Calculated properties

RPBE run on CaPdSi in P21/c, compare: mixture finished: GGA-RPBE energy gap = 0.00 eV
RPBE run on La5Sb3 in P6_3/mcm, compare: mixture finished: GGA-RPBE energy gap = 0.00 eV
RPBE run on ZnMoN2 in P6_3mc, compare: mixture finished: GGA-RPBE energy gap = 0.00 eV
RPBE run on L12 Pd3Pb, compare: elements finished: GGA-RPBE energy gap = 0.00 eV